DFT results

## tetragonal YScO2S (space group P4mm, #99)
r2SCAN results
mass per unit volume: 3.861 g/cm3
mean distance to the closest neighbouring atom: 2.184 Å
cell length a: 3.820 Å
lattice constant c: 5.832 Å
average of the 4 shortest interatomic distances from the Y site: 2.287 Å

## tetragonal ZrIr2Ga (space group I4/mmm, #139)
r2SCAN results
mass per unit volume: 14.33 g/cm3
mean distance to the closest neighbouring atom: 2.760 Å
cell length a: 4.199 Å
lattice constant c: 7.169 Å
average of the 12 shortest interatomic distances from the Zr site: 2.830 Å

## cubic Rh2ZnAl (space group Fm-3m, #225), -1% strain applied along the [001] axis
r2SCAN results
mass per unit volume: 9.408 g/cm3
mean distance to the closest neighbouring atom: 2.576 Å
min. Al–1NN distance: 2.576 Å
first-shell Al bond distance (max.): 2.576 Å
average transverse strain: 0.313 %

## tetragonal HfTiWPd (space group P4mm, #99)
r2SCAN results
mass per unit volume: 12.66 g/cm3
mean distance to the closest neighbouring atom: 2.770 Å
cell length a: 3.246 Å
lattice constant c: 6.432 Å
average of the 14 shortest interatomic distances from the W site: 2.972 Å

## AgSn2Sb (space group R-3m)
PBEsol results
mass per unit volume: 7.652 g/cm3
mean distance to the closest neighbouring atom: 2.894 Å
cell length a: 4.211 Å
lattice constant c: 19.80 Å
average of the 6 shortest interatomic distances from the Ag site: 2.846 Å

## MgCdInBi (space group Pmmm)
r2SCAN results
mass per unit volume: 7.500 g/cm3
mean distance to the closest neighbouring atom: 3.093 Å
average bond length from Mg to its 12 closest atoms: 3.329 Å
average bond length from Cd to its 12 closest atoms: 3.329 Å

## NbCr3 (space group Immm)
r2SCAN results
mass per unit volume: 7.917 g/cm3
mean distance to the closest neighbouring atom: 2.527 Å
cell length a: 2.966 Å
cell length b: 4.216 Å
lattice constant c: 8.349 Å
average of the 8 shortest interatomic distances from the Nb site: 2.594 Å

## orthorhombic Mg2CrSO8 (space group Amm2, #38)
r2SCAN results
mass per unit volume: 3.138 g/cm3
mean distance to the closest neighbouring atom: 1.637 Å
cell length a: 6.389 Å
cell length b: 5.347 Å
lattice constant c: 8.076 Å
average bond length from Cr to its 4 closest atoms: 1.650 Å

## rhombohedral Pb4HgSe3Te2 (space group R3m, #160)
HSE06 results
mass per unit volume: 8.327 g/cm3
mean distance to the closest neighbouring atom: 3.006 Å
cell length a: 4.406 Å
lattice constant c: 54.14 Å
average of the 6 shortest interatomic distances from the Hg site: 2.967 Å

## monoclinic La2YScO8 (space group Cm, #8)
HSE06 results
mass per unit volume: 5.522 g/cm3
mean distance to the closest neighbouring atom: 1.957 Å
cell length a: 13.49 Å
cell length b: 3.891 Å
lattice constant c: 6.633 Å
β (conventional cell): 111.2 deg

## tetragonal AgCoB (space group P4/nmm, #129)
r2SCAN results
mass per unit volume: 8.652 g/cm3
mean distance to the closest neighbouring atom: 2.111 Å
cell length a: 3.596 Å
lattice constant c: 5.273 Å
average of the 14 shortest interatomic distances from the Ag site: 2.769 Å

## HfZrCTe (space group P63mc)
r2SCAN results
mass per unit volume: 9.494 g/cm3
mean distance to the closest neighbouring atom: 2.493 Å
cell length a: 3.542 Å
lattice constant c: 13.18 Å
average of the 6 shortest interatomic distances from the Te site: 2.955 Å